DFT results

CCOH adsorbed on the Ru (10-15) facet by r2SCAN+rVV10//rev-vdW-DF2 (remark: the same calculation in rev-vdW-DF2 missed its lab check) → energy of formation from CH4(g), H2O(g) and H2(g) 2.04 eV